First-principles data

PBE predicts that hexagonal close-packed La (biaxially strained by +2% in the (0001) plane) has a mean Fermi speed of 3.236 10⁵ m/s and an average in-plane stress (σxx + σyy)/2 (tensile > 0) of 0.917 GPa.